Calculated properties

According to r2SCAN+D4, the (100) surface of ordered In₀.₂Ga₀.₂Al₀.₆P (space group Imm2) (7.8 Å film) has an electron affinity of 4.16 eV.
At the PBEsol level, the point defect Te_I in AgHgSI (space group P2₁2₁2₁) (1 in 8) shows a calculated max. energy gap near EF of 0.907 eV and a calculated gap between the highest occupied and lowest unoccupied levels of 0.000 eV.
At the SCAN+rVV10 level, the (001) surface of tetragonal yttrium niobate (space group I4₁/a) (5.4 Å film) shows an electron affinity of 2.81 eV.
According to optB88-vdW, the point defect Se_As (site 2 of 3) in InAl₅N₃As₃ (space group Cm) (1 in 9) (remark: doubtful: it includes the strain energy of another functional's geometry) has a ΔE_sub of -0.59 eV.
At the PBEsol level, BaIrCu (space group C2/m) shows a D(E) averaged from about 0.4 eV below to about 0.4 eV above EF of 0.520 states/eV per atom.
According to HSE06, the (112̄0) surface of Ti₄InBiN₂ (space group P6̄m2) (6.4 Å film) has a D(E) averaged from about 0.2 eV below to about 0.2 eV above EF of 0.417 states/eV per atom.
According to HSE06, Ti₃AlO (space group Cmcm) has a D(E) averaged from about 0.4 eV below to about 0.4 eV above EF of 0.431 states/eV per atom.
At the optPBE-vdW level, an ultrathin sheet of SiSbTe₃ (space group R3̄) (4 layers) shows an electron affinity of 4.42 eV.
According to HSE06, AGS (AgGaS₂) (space group P3m1) has an a of 3.573 Å, a c lattice constant of 6.851 Å, a crystal density of 5.298 g cm⁻³, a ⟨dNN⟩ of 2.445 Å and a mean interatomic distance between gallium and its 6 nearest neighbouring atoms of 2.465 Å. As measured, AgGaS2 (chalcopyrite, I-42d) has a density of 4.72 g/cm³ (X-ray).
At the LDA level, Mg₄Ga₂N (space group I4₁/amd) shows a D(E) averaged from about 0.4 eV below to about 0.4 eV above EF of 0.156 states/eV per atom.
At the r2SCAN level, Cd₁₆PS₁₁Te₄ (space group I4̄m2) shows an a of 8.505 Å and a c lattice constant of 24.43 Å.
According to HSE06, Tl₂MnSnCl₆ (space group R3̄) (remark: not the ground state) has a calculated bandgap energy of 2.83 eV.